{"formula": "OH-terminated α-cristobalite SiO₂(101) with 4.9 single Si-OH groups per nm²", "case": "band of the O-H stretch of hydrogen-bonded OH2 bonded to Y (one mode per cell) at the reacting site before the step Y-O-H* + HfCl4 → Y-O-HfCl3* + HCl (earlier: YCp3 binds at O-H and loses Cp as CpH, then H2O replaces the grafted group's Cp with OH, releasing CpH (twice)), 1.6 nm² cell", "xc": "DFT-PBEsol", "remark": "one OH had gained or lost an atom beforehand, which the equation doesn't show", "mean length of the stretching bonds [Å]": 1.023}